Mg3Rh3Ge [R-3m], Zn substituting for Mg, 1 in 12 by HSE (remark: doubtful: it includes the strain energy of another functional's geometry) -> ΔE_sub 0.18 eV
TiTe2 [P63mc], As substituting for Te (site 1 of 2), 1 in 16 by SevenNet-l3i5 (machine-learned potential) (remark: doubtful: it includes the strain energy of another functional's geometry) -> ΔE_sub 0.65 eV
CdHg4Zn3S8 [#156], Mg dopant on a Zn site (site 3 of 3), 1 in 9 by r²SCAN+SOC -> ΔE_sub -1.50 eV
Fe3Al2Si3 [#2], S dopant on a Si site (11-fold site), 1 in 12 by r²SCAN -> ΔE_sub 1.51 eV
YAgZrS4 [#74], As dopant on a S site (next to 1 Ag, 2 Y and 1 Zr), 1 in 16 by PET-OMat-S (machine-learned potential) -> ΔE_sub 2.68 eV
SiGe [#8], Al dopant on a Si site (next to 3 Ge and 1 Si), 1 in 18 by r²SCAN -> ΔE_sub 0.55 eV
HfNi2Si2 [#139], Na dopant on a Hf site, 1 in 5 by GGA-PBEsol -> ΔE_sub 2.83 eV
Ta2NbSi2 [#127], Sc dopant on a Nb site, 1 in 6 by TPSS (remark: doubtful: it includes the strain energy of another functional's geometry) -> ΔE_sub -0.28 eV
LaSc2Ga2 [I4/mmm], Zr substituting for Sc, 1 in 10 by GGA-PBEsol -> ΔE_sub 0.23 eV
Hf2SSe3 [#10], As dopant on a S site, 1 in 4 by PET-OMat-S+D3(BJ) (machine-learned potential) -> ΔE_sub 2.62 eV
Sn2Si5Ge7 [#119], As dopant on a Ge site (site 1 of 4), 1 in 14 by r²SCAN -> ΔE_sub 0.58 eV
SrCaGe [P31m], Ta substituting for Sr, 1 in 9 by GGA-PBEsol -> ΔE_sub 3.59 eV